Computed values

## amorphous multicomponent oxide with In, Ga and Zn cations in a mole ratio of 1:2:1, O atom (bonded to 1 In, 2 Ga and 1 Zn; 3.64 Å from the defect) at an O vacancy holding one H (charge +1; as H on metal; the missing O was bonded to 1 In and 2 Zn; nearest metals Zn at 1.9 Å, In at 1.9 Å, Zn at 1.9 Å, Ga at 3.5 Å and Ga at 3.7 Å)
HSE06 on r2SCAN geometries results
remark: such values missed their lab check; a learned potential made the glass; includes a lasting rearrangement of the glass; the sign means little, as η is near 1
C_Q(¹⁷O): -2.74 MHz

## reaction Ni(CH2CHCH2)(Cp)* → Ni(cyclo[CCHCHCHCH])(CH2CHCH2)* + H* on Ni-terminated δ-Ni2Si(100) (axes b < a < c) precovered with 3.8 Cl per nm², 1.05 nm² cell
r2SCAN+rVV10//rev-vdW-DF2 results
remark: the same calculation in rev-vdW-DF2 missed its lab check on clean surfaces' barriers; the layer rearranges into a higher form than its reference, and a lower one may exist
activation energy (Ea) relative to the adsorbed reactant state: 1.29 eV
TS energy vs. gas-phase reactant: -1.44 eV

## cubic zinc telluride [F-43m], (1 0 0) slab, 18.3 Å slab, relaxed in the 1×1 cell, cut between atomic planes 1.53 Å apart, with Zn outermost on one side and Te on the other, on the side cut with Zn outermost, for the Zn atom 0.07 Å below the outermost atom
r2SCAN results
remark: the clean faces are a reconstruction, which may need heat to form; may depend on the slab's thickness
out-of-plane displacement Δz from the bulk site (positive outward): -1.29 Å
in-plane displacement from the bulk position: 1.70 Å
q_Bader: 0.33 e
d_min(Zn-Zn): 2.771 Å

## non-centrosymmetric orthorhombic Pca21 Hf0.5Zr0.5O2 co-substituted with N on 3.12% of the anion positions and F on 3.12% of the anion positions, stress-free, one quasi-random Hf16Zr16O60N2F2 cell, uniform polarization reversal with oxygen crossing the cation planes, through Pbcm
LDA results
remark: the same calculation in r2SCAN+rVV10 missed its lab check; real films switch at far lower fields
intrinsic coercive field for forward switching, from the steepest slope of the energy path: 18.8 MV/cm
intrinsic coercive field from max. dE/dP along the path, backward switching: 18.7 MV/cm

## sapphire (aluminum(III) oxide), Y_Al–C_Al, charge +2, spin 1/2, about C1 symmetry, nucleus: Y with 6 O at 2.02 to 2.38 Å, part of the defect, 4.23 Å from the atom with the most spin
HSE06 results
remark: the isotropic part lacks core polarization
isotropic HFCC of ⁸⁹Y: -3.51 MHz
⁸⁹Y dipolar hyperfine coupling constant T (A∥ = A_iso + 2T): -0.84 MHz

## cleavage of the Si–Br bond in Si(SiH3)3–Br (a cluster model of halogen-etched silicon) by HF in aqueous solution, 4 further explicit waters, etchant at 1 mol/L, associative path
LC-ωPBE-D3(BJ)/SMD//B3LYP-D4 results
remark: this method missed its lab check; rough, as its top isn't a saddle
Gibbs free energy of activation ΔG‡ at 25 °C for the greatest climb from the reactants or any previously reached minimum: 32.6 kJ/mol
log₁₀(k_TST/s⁻¹) per bond (25 °C, [etchant] = 1 M): 7.1

## monoclinic zirconium(IV) oxide, Li_Zr, charge -2, spin 1/2, about C1 symmetry, nucleus: Zr with 7 O at 2.03 to 2.25 Å, 2.17 Å from the atom with the most spin
PBEsol on HSE06 geometries results
remark: this charge is never the stable one; the sign means little, as η is near 1
CQ(⁹¹Zr): 9.17 MHz

## isolated-molecule (gas-phase) reaction Al(CH3CH(CH3)O)(CH3)2 + CH3OH → Al(CH3CH(CH3)O)(CH3O)(CH3) + CH4
ωB97X-D3(BJ) results
interatomic distance R(Al-O) of the newly created bond in the first product: 1.69 Å
Al–O Mayer bond order in the first product (new bond): 1.16
Hirshfeld stockholder charge on the first product's aluminum atom: 0.64 e
H–C internuclear separation for the new bond in the second-listed product: 1.10 Å
H–C Mayer bond order in the second product (new bond): 1.00

## α-cristobalite SiO2(101) with a surface OCH3 density of 4.9 nm⁻², Cl atom (in AlCl2; bonded to Al; one of 2 alike) of reacted AlCl3 (split into AlCl2 (on O) and CH3Cl (with CH3 from the slab, with no bond to the surface)), coverage 0.61 per nm²
r2SCAN ΔSCF on r2SCAN+rVV10 geometries results
remark: not checked against measurements; other products may be lower
ΔBE(Cl 2p3/2) vs. Cl bonded to Al in AlCl3(g): -2.81 eV
Cl 2p3/2 CLS in the initial-state approximation, relative to Cl bonded to Al in isolated AlCl3 molecules: -1.99 eV
final-state relaxation contribution to the Cl 2p3/2 chemical shift from chlorine bonded to aluminum in the free AlCl3 molecule: -0.82 eV

## a-Ga2O3, O atom (bonded to 3 Ga at 1.84 to 1.98 Å), defect-free, quenched sample 6
HSE06 on r2SCAN geometries results
remark: such values missed their lab check; a learned potential made the glass
C_Q(¹⁷O): 6.66 MHz

## amorphous Ga-Zn-O with Ga:Zn = 1:2, Ga atom (bonded to 4 O; 2.89 Å from the defect) at an O vacancy holding two H (charge +2; as one H on metal and a hydroxyl; the missing O was bonded to 1 Ga and 3 Zn; nearest metals Zn at 1.7 Å, Zn at 2.0 Å, Zn at 2.9 Å, Ga at 3.0 Å and Zn at 3.1 Å)
r2SCAN results
remark: such values missed their lab check; a learned potential made the glass; includes a lasting rearrangement of the glass
⁷¹Ga quadrupole coupling constant (C_Q): -14.3 MHz
ηQ: 0.62

## SiH2I2* → SiH2I* + I* step on NiSi(111) with Ni/Si termination and a dmap precoverage of 1.9 nm⁻², 1.54 nm² cell, dmap: 1-dimethylamino-2-propoxide
harmonic transition-state theory on optB88-vdW//rev-vdW-DF2 results
remark: the same calculation in rev-vdW-DF2 missed its lab check on clean surfaces' barriers; the layer has a lower arrangement that the search missed
base-10 logarithm of the forward reaction rate constant in s⁻¹ at 200 °C: 10.1
base-10 logarithm of the forward reaction rate constant in s⁻¹ at 300 °C: 10.5
base-10 logarithm of the forward reaction rate constant in s⁻¹ at 400 °C: 10.8
300 °C reverse rate constant per site at unit coverages, log10(k/s⁻¹): -3.0
log10(sr) at 300 °C, with sr the reactive sticking coefficient without blocking by the layer: 0.0

## the aqueous equilibrium [Mn(C6H4O2)(H2O)4] + C6H4O2²⁻ ⇌ [Mn(C6H4O2)2(H2O)]²⁻ + 3 H2O, ligand, in any protonation state: catecholate
ωB97M-V/SMD//B3LYP-D4 with 12 explicit outer waters results
remark: this method missed its lab check; the method's mean absolute error on like measurements is 2.5 log units
lg K for complex formation at 25 °C: 7.5
ΔG° of reaction at 25 °C: -43.0 kJ/mol

## gaseous AsH(NEtMe)2, name: bis(ethylmethylamino)arsine
binary-encounter-Bethe (BEB) theory on Hartree-Fock orbitals with an ωB97M-V threshold results
remark: not checked against measurements
electron-impact TICS at 8 eV: 0.0477 Å²
electron-impact TICS at 10 eV: 0.482 Å²
electron-impact TICS at 12 eV: 1.39 Å²
electron-impact TICS at 15 eV: 3.37 Å²
electron-impact TICS at 20 eV: 8.55 Å²
electron-impact TICS at 30 eV: 16.5 Å²

## HCO adsorbed on Ir(211) precovered with 1.8 CH2CHCH2 per nm², 1.09 nm² cell
rev-vdW-DF2 results
net Bader charge of the adsorbate: -0.38 e
Δφ on adsorption: 0.12 eV
top harmonic vibrational frequency of the adsorbed species: 2847 cm⁻¹

## one Ti adatom on the Cu(110) surface biaxially compressed by 1.5%
transition-state theory on r2SCAN+rVV10 results
remark: not checked against measurements
per-path rate constant for hopping in the direction with the second-lowest barrier at 25 °C: 1.4e-12 s⁻¹
per-path rate constant for hopping in the direction with the second-lowest barrier at 100 °C: 1.2e-07 s⁻¹
per-path rate constant for hopping in the direction with the second-lowest barrier at 250 °C: 0.052 s⁻¹
per-path rate constant for hopping in the direction with the second-lowest barrier at 400 °C: 69 s⁻¹

## CdTe (F-43m) with Al on 6.25% of the Cd sites (9.0×10²⁰ cm⁻³), periodic array of neutral dopants, at the undoped r2SCAN+rVV10 lattice, no spin-orbit coupling
HSE06 on r2SCAN geometries results
remark: this method missed its lab check; the sampled k-points may miss some valleys
increase in the absorption threshold energy on adding the same number of electrons to the undoped host in jellium: 1.288 eV
optical effective mass of the undoped host with the same number of electrons added in a jellium background: 0.354 mₑ
bare free-carrier plasmon energy of the impurity-free host with the same number of added electrons in jellium: 1.88 eV

## the aqueous cleavage of the Si-Si bond of Si(OSiH3)(SiH3)(OH)-SiH3 (a cluster model of silicon with oxygen) by F⁻, 3 further explicit waters, etchant at 1 mol/L, an alternative to the lowest path found, associative path
ωB97M-V/C-PCM//B3LYP-D4 results
remark: this method missed its lab check; rough, as a constrained structure stands in for a saddle
Gibbs free energy of activation ΔG‡ at 25 °C for the greatest climb from the reactants or any previously reached minimum: 32.8 kJ/mol

## orthorhombic titanium monosilicide [Pnma], Rh_Si, rich limits set by the pure elements or spontaneous vacancies, ignoring other compounds
PBEsol on r2SCAN geometries results
remark: not checked against measurements
heat of solution of bulk rhodium at the Ti-rich limit: -0.52 eV
heat of solution of bulk rhodium at the Si-rich limit: 1.19 eV

## surface dissociation step CH3F* + * → CH3* + F* on Hf/N-terminated HfN(100)
r2SCAN+rVV10//rev-vdW-DF2 results
remark: the same calculation in rev-vdW-DF2 missed its lab check; a structure isn't fully relaxed
activation energy (Ea) relative to the adsorbed reactant state: 0.31 eV
TS energy vs. gas-phase reactant: -0.30 eV

## amorphous Ga-Zn-O with Ga:Zn = 2:1, Ga atom (bonded to 4 O; 3.99 Å from the defect) at an O vacancy holding one H (charge +1; as H on metal; the missing O was bonded to 3 Ga; nearest metals Ga at 1.6 Å, Ga at 2.2 Å, Ga at 2.7 Å, Zn at 3.2 Å and Ga at 3.5 Å)
r2SCAN results
remark: not checked against measurements; a learned potential made the glass; without the cell's charged background, about 0.2 eV higher per unit of positive charge; with the core hole its sign may differ
Ga 1s BE shift (initial state only) vs. mean Ga BE of the defect-free film: 0.09 eV
initial-state Ga 1s core-level binding energy shift relative to the same atom in the defect-free structure: -0.10 eV

## elemental silicon-I, Pt_Si–In_Si, in its lowest form at each charge
DD-r2SCAN results
remark: the spin is unsure
relaxation volume in charge state -1 with the Fermi level at the valence band maximum: 9.2 Å3
relaxation volume in charge state -1 with the Fermi level at the conduction band minimum: 12.0 Å3
minimum dE_f/dε over defect orientations for biaxial tensile strain in the (001) plane, q = -1, EF at the VBM: -149 meV/%
biaxial strain coefficient of the defect formation energy ((001) plane, tensile positive), highest value over all orientations, charge state -1, Fermi energy at the valence-band edge: -34 meV/%
dE_f/dε for uniaxial stress ∥ [110] (ε > 0 in tension, q = -1, EF = E_VBM, min. over orientations): -169 meV/%
max. dE_f/dε over orientations (uniaxial stress ∥ [110], tensile ε > 0, q = -1, EF = E_VBM): 29 meV/%

## an O vacancy with added F near the interface of amorphous Al2O3 on amorphous SiO2, 0.5 Å into the amorphous Al2O3 from interface 2
TASK results
remark: one site in one model; shallow levels aren't counted
stable charge state at the VBM of amorphous Al2O3: 1 e
most stable charge state when EF lies at the CBM of a-Al2O3: -1 e

## HfS2 (P-3m1) with Br on 2.08% of the S sites (6.2×10²⁰ cm⁻³), bulk layered crystal, periodic array of neutral dopants, at the undoped r2SCAN+rVV10 lattice, no spin-orbit coupling
TASK on r2SCAN+rVV10 geometries results
remark: not checked against measurements
theoretical EC − EV of the undoped host: 1.941 eV

## wurtzite aluminium nitride, Os_Al, charge 0, spin 1/2, about Cs symmetry, nucleus: N with 3 Al at 1.86 to 1.88 Å and 1 Os at 2.00 Å, 2.0 Å from the atom with the most spin
r2SCAN on HSE06 geometries results
¹⁴N quadrupole coupling constant e²qQ/h: -1.20 MHz
Voronoi spin population of the atom: 0.044 electrons

## CHOH adsorbate on Ru(0001) predosed with 1.3 dmpd per square nanometre, 1.59 nm² cell, dmpd: 2,4-dimethylpentadienyl
RPBE//rev-vdW-DF2 results
remark: the same calculation in rev-vdW-DF2 missed its lab check on clean surfaces; an adsorbed state may be short-lived
formation energy (gas-phase references: CH4, H2O, H2): 2.19 eV

## the reaction Rh(hfac)(CO)2(g) + 1/2 N2H4(g) → Rh(s) + 2 CF3CHO(g) + HCN(g) + 2 CO(g), hfac: hexafluoroacetylacetonate
r2SCAN+rVV10//rev-vdW-DF2 results
remark: this method missed its lab check, putting depositions too far uphill
electronic reaction energy ΔEr: 3.63 eV
reaction Gibbs energy at 200 °C with all gaseous species at partial pressures of 1 bar: 0.49 eV
reaction Gibbs energy at 300 °C with all gaseous species at partial pressures of 1 bar: -0.10 eV
reaction Gibbs energy at 400 °C with all gaseous species at partial pressures of 1 bar: -0.67 eV

## rhombohedral perovskite lanthanum aluminium oxide, Vac_O, net spin 0 μB at charge +2 and 1 μB at charge +1
HSE06 results
remark: such values missed their lab check
reorganisation energy λ for q = +2, starting at the q = +1 equilibrium geometry: 1.20 eV
S (q = +2, from the q = +1 geometry): 35
effective phonon frequency ħΩ for charge state +2 in the +2/+1 configuration coordinate diagram: 28 meV
reorganisation energy λ for q = +1, starting at the q = +2 equilibrium geometry: 1.24 eV
S (q = +1, from the q = +2 geometry): 35
effective phonon frequency ħΩ for charge state +1 in the +2/+1 configuration coordinate diagram: 29 meV

## gaseous TeMe(NiPr2), name: (diisopropylamido)(methyl)tellurium
G0W0@ωB97X-D3(BJ)//ωB97X-D3(BJ) results
remark: not checked against measurements
ionisation energy of occupied level 20, counted from the highest, degenerate levels grouped: 23.2 eV
ionisation energy of occupied level 21, counted from the highest, degenerate levels grouped: 24.9 eV
ionisation energy of occupied level 22, counted from the highest, degenerate levels grouped: 27.5 eV

## diffusion of the interstitial B along the (114)[1-10] symmetric tilt grain boundary in C11b MoSi2
r2SCAN results
remark: not checked against measurements
migration barrier along [22-1]: 2.00 eV

## decomposition of surface-bound HCOOH to surface-bound HCOO and H on Mo(321) with 3.0 coadsorbed (CH3)3CN per nm², 1.67 nm² cell
harmonic transition-state theory on r2SCAN+rVV10//rev-vdW-DF2 results
remark: the same calculation in rev-vdW-DF2 missed its lab check on clean surfaces' barriers; the layer rearranges into a lower form than its reference; the layer has a lower arrangement that the search missed; counts from the reactant's rearranged layer; the search may have missed a lower arrangement of the layer
base-10 logarithm of the forward reaction rate constant in s⁻¹ at 200 °C: 10.3
base-10 logarithm of the forward reaction rate constant in s⁻¹ at 300 °C: 10.8
base-10 logarithm of the forward reaction rate constant in s⁻¹ at 400 °C: 11.2

## trigonal Al3Ni2 [P-3m1], Cu_Al, the lowest of the inequivalent sites, rich limits set by the pure elements or spontaneous vacancies, ignoring other compounds
optB86b-vdW on r2SCAN geometries results
remark: not checked against measurements
heat of solution of bulk copper at the Ni-rich limit: 0.25 eV
heat of solution of bulk copper at the Al-rich limit: 1.28 eV